According to rev-vdW-DF2, *CO₂ → *CO + *O on NiAl(100) (Al-terminated) (remark: not checked against measurements) has an energy change of the surface reaction, each species adsorbed on its own of -0.75 eV. At the DD-RSH-CAM level, Bi on P's site in InAl3P4 (P-43m) (an ordered alloy) shows a ZPL energy for electron capture by the +1 charge state of 2.21 eV, a d_FC (electron capture, initial charge state +1) of 0.28 eV, an average phonon energy for electron capture in charge state +1 of 30 meV, a lower limit of the Huang-Rhys parameter for electron capture at q = +1 of 9.2, a classical barrier height E_b for radiationless electron capture at defect charge +1 of 3.41 eV and a luminescence peak if a centre of charge +1 captures an electron radiatively of 1.94 eV. At the optB88-vdW//rev-vdW-DF2 level, MoCl4 adsorbed on Si-terminated Mo3Si(110) precovered with 8.9 Si per nm² (1.35 nm² cell) (remark: the same calculation in rev-vdW-DF2 missed its lab check on clean surfaces; it may split as it lands) shows an adsorption energy penalty vs. the clean surface (positive = weaker binding) of 1.08 eV. According to r2SCAN, the recoil ejection of HfF from the surface of fluorinated monoclinic HfO2(-111), with 18.3 F per nm², then modified (O replaced by 2 F: 2.3 per nm²) (kick along the outward normal to the group HfF as a whole, which has 4 Hf-F and 1 Hf-O bonds to the surface and whose Hf lies 2.01 Å below the highest atom, 1.31 nm² cell at 0 K) has an average net atomic charge (Bader) per O atom bonded to it before the recoil is applied of -1.27 e. At the transition-state theory with Eckart tunneling on ωB97M-V//ωB97X-D3(BJ) level, the ligand redistribution In(CH₃)₃(g) + TiCl₄(g) → In(CH₃)₂Cl(g) + Ti(CH₃)Cl₃(g) (remark: not checked against measurements; part of the path wasn't followed, so the barrier may be higher; overstated, as the saddle lies below the reactants) shows a log10 P_rxn (per collision, T = 100 °C, high-pressure limit) of -6.6, a log10 P_rxn (per collision, T = 200 °C, high-pressure limit) of -6.5, a log10 P_rxn (per collision, T = 300 °C, high-pressure limit) of -6.3 and a log10 P_rxn (per collision, T = 400 °C, high-pressure limit) of -6.2. According to r2SCAN, an O atom (bonded to 3 In and 1 Zn; 3.28 Å from the defect) at interstitial H (charge -1; as a hydroxyl; nearest metals Zn at 2.5 Å, Zn at 2.7 Å, In at 2.8 Å, In at 2.8 Å and In at 3.0 Å) in amorphous In-Zn-O with In:Zn = 1:1 (remark: such values missed their lab check; a learned potential made the glass; it may ionize in a larger cell; metals trap two of the electrons, and in HSE06 such forms are almost never as stable as charge +1; the sign means little, as η is near 1) has a C_Q(¹⁷O) of -2.45 MHz and a η (EFG) of 0.92. According to optB88-vdW//rev-vdW-DF2, the reaction SiH3CH3* → CH3* + SiH3* on Si-terminated tetragonal MoSi2(112) precovered with 3.6 (Cp) per nm² (1.65 nm² cell) (remark: the same calculation in rev-vdW-DF2 missed its lab check on clean surfaces' barriers; the barrier may be too high, as the path starts above the reactants' lowest state; the layer rearranges into a higher form than its reference, and a lower one may exist; the search may have missed a lower arrangement of the layer; the clean surface was searched harder than the layer; the clean surface's cell may differ in width; it binds differently on the clean surface) has a ΔE_TS relative to the clean surface (gas-phase reference for both) of 1.32 eV. At the RPBE on r2SCAN geometries level, Fe on B's site in ZrB2 (P6/mmm) (remark: not checked against measurements; may not be converged with the cell's size) shows a solution energy of Fe relative to bulk Fe and bulk B of 3.95 eV. At the PBEsol on HSE06 geometries level, an Y_Al-Ga_Al pair in sapphire (aluminum(III) oxide) (charge -1, spin 1/2, about C1 symmetry, nucleus: Al with 6 O at 1.70 to 2.05 Å, 3.82 Å from the atom with the most spin) (remark: this charge is never the stable one) shows a ²⁷Al C_Q of -13.1 MHz and a net unpaired spin inside the atomic Voronoi polyhedron of 0.006 electrons. According to PBEsol ΔSCF on r2SCAN+rVV10 geometries, a C atom (bonded to 2 H and C, and to Al of the surface) of intact adsorbed AlEt3 on clean AlN(101̄0) (coverage 1.08 per nm²) (remark: its lab check passed, but had no case like this; partly dissociated, with a bond stretched by over 18%; at best metastable, as a reacted form is lower) has a binding energy E_b of the carbon 1s level with respect to the vacuum level of the surface without adsorbates (calibrated to one measured line) of 289.33 eV. At the r2SCAN on HSE06 geometries level, Hf on La's site next to a vacancy of La in hexagonal La2O3 (P-3m1) (charge +1, spin 1/2, about C1 symmetry, nucleus: O with 4 La at 2.41 to 2.68 Å, 3.61 Å from the atom with the most spin) (remark: a lower, rearranged state exists; in a test radical the isotropic part was over 25% off the all-electron value) shows a ¹⁷O isotropic hyperfine coupling constant of -4.89 MHz and an axial component of the ¹⁷O hyperfine tensor, (A∥ − A_iso)/2 of -4.52 MHz. At the transition-state theory on PBEsol level, a single B adatom on Pt(100) (remark: the same calculation in r2SCAN+rVV10 missed its lab check on barriers; the saddle lies beneath the surface; the prefactor is assumed, and may be tenfold off) shows an adatom hop rate per path along the easy diffusion direction at 25 °C of 1.6e-14 s⁻¹, an adatom hop rate per path along the easy diffusion direction at 100 °C of 4.4e-09 s⁻¹, an adatom hop rate per path along the easy diffusion direction at 250 °C of 0.0077 s⁻¹ and an adatom hop rate per path along the easy diffusion direction at 400 °C of 23 s⁻¹.